DFT results

Compound  Method  Internuclear separation of the reacting In–Cl bond in the first reactant [angstrom]  MBO(In–Cl) for the reacting bond in the first reactant  Hirshfeld atomic charge on indium in reactant 1 [e]  Reacting Zn-C bond distance in reactant 2 [angstrom]  Zn-C Mayer BO (reacting bond, reactant 2)  Charge on the zinc centre in the second reactant by Hirshfeld partitioning [e]
In(C2H5)2Cl + Zn(C2H5)2 → In(C2H5)3 + Zn(C2H5)Cl (gas-phase ligand exchange)  ωB97X-D3(BJ)  2.37  0.91  0.60  1.96  0.97  0.48